Calculated properties

non-crystalline SiO2 carrying 4.1 Si-CH3 terminations per nm² of surface, C atom (in C11H20O2; bonded to 3 H and C; one of 6 alike) of reacted 2,2,6,6-tetramethyl-3,5-heptanedione (enol) (turned into C12H23O2 (with CH3 from the slab, on Si)), coverage 0.34 × 10¹⁴ cm⁻² by r2SCAN+rVV10 (remark: one small patch, and a learned potential made the glass; other products may be lower) → length of the C–H bond 1.09 angstrom, d_C-C 1.54 angstrom, vertical distance above the highest heavy atom of the adsorbate-free surface 0.7 angstrom